Simulation summary

orthorhombic Rh₂Si (space group Pnma), random vacancies on the Rh sublattice, concentration 9% on the rhodium sublattice, 6.2 per 100 sites overall
functional: r2SCAN on PBEsol geometries
remark: the perfect host distorts too
approx. Si share of PDOS(E_F): 3 %
approx. Rh share of PDOS(E_F): 97 %

monoclinic InGaZnO₄ (space group P2/m), Sb replacing Ga, ordered cations, spin moment of 1 μB in the +1 charge state and 0 μB in the 0 charge state
functional: DFT-r2SCAN
remark: one charge is never the lowest (negative U); from an extrapolated curve; such barriers missed their lab check, and real ones can be far lower
Marcus barrier for electron capture in charge state +1: 0.12 eV
Marcus barrier for hole capture in charge state 0: 0.14 eV